{"compound": "Ru2CoSn", "space_group": "Fm-3m", "system": "(110) surface, slab thickness = 8.8 Å", "method": "SevenNet-l3i5 (machine-learned potential)", "surface energy [J/m2]": 1.71}
{"compound": "CdZnS2", "space_group": "R3m", "system": "(11-20) surface, slab thickness = 5.9 Å", "method": "PW91", "surface energy [J/m2]": 0.47}
{"compound": "MgCdZnTe3", "space_group": "P3m1", "method": "PBE", "lattice constant a [Å]": 4.551, "lattice constant c [Å]": 11.18, "density [g/cm³]": 4.843, "mean distance to the nearest neighbour [Å]": 2.755, "shortest distance between two atoms [Å]": 2.677}
{"compound": "TiTaN2", "space_group": "P-3m1", "method": "r2SCAN+SOC", "calculated band gap [eV]": 0.00}
{"compound": "Hf3Zr2N5", "space_group": "C2/m", "system": "O-on-N substitution (site 2 of 3), substitution level 1/15", "method": "r2SCAN", "lattice constant a [Å]": 5.569, "lattice constant b [Å]": 3.212, "lattice constant c [Å]": 13.32, "mean distance from the doped site to its 6 nearest neighbours [Å]": 2.357, "change in volume per atom [%]": 0.122}
{"compound": "ZrWC2", "space_group": "P-6m2", "system": "(11-20) surface, 7.7 Å film", "method": "PBEsol", "surface energy [J/m2]": 3.62}
{"compound": "Bi2O2Te", "space_group": "I4/mmm", "system": "P-on-O substitution, 25% P doping", "method": "PBEsol", "remark": "doubtful", "density of states within about 0.4 eV of the Fermi level [states/eV per atom]": 0.381}
{"compound": "AlIn2Ga5As8", "space_group": "I-4m2", "method": "PBEsol", "energy of formation [eV/atom]": -0.28}